Simulation summary

Crystal  Symmetry  System  Method  Remark  Result
CoTeI  Pmmn  +2.4% uniaxial strain along [100]  r2SCAN+rVV10  -  maximum first-shell bond length around iodine 2.608 Å; average lateral strain -0.752 %
reidite (ZrSiO4)  I41/a  at 10 GPa  DD-RSH-CAM  -  theoretical E_g (direct) 7.808 eV
Sc2CrAuC  P4/mmm  at 4 GPa  DFT-PBEsol  -  net spin moment 0.3 μ_B/atom
GeSiC  P3m1  at 12 GPa  PET-OMat-S (machine-learned potential)  -  lowest zone-centre optic mode frequency (negative when imaginary) 100.8 cm⁻¹
Mg2TaN3  C2/c  -  HISS+SOC  -  theoretical E_g (direct) 3.981 eV
Ti2InC MAX phase  -  -1.5% uniaxial strain along [0001]  PET-OMat-S (machine-learned potential)  without LO-TO splitting  highest phonon wavenumber at q = 0 (without LO–TO splitting) 634 cm⁻¹
WNbMoAl  P4mm  -  DFT-PBEsol  -  bulk resistivity at room temperature 65 μΩ-cm
PdNi4AlP  P4/mmm  -  r2SCAN+rVV10  -  electronic DOS in a window of about ±0.2 eV centered on the Fermi energy 0.169 states/eV per atom
LiAlSe2  I4/mcm  -  optB88-vdW  -  electron band mass 0.21 m_0
InSbV2O8  P2  -  LAK  doubtful: it includes the strain energy of another functional's geometry  E_form -2.2 eV per atom
ordered Ba0.5Ca0.5Ag2Si2  Cmmm  -  rMS-RPBEl  -  E_form -0.2 eV per atom
BaPtCd3  I4mm  -  SevenNet-l3i5 (machine-learned potential)  -  E_form -0.5 eV per atom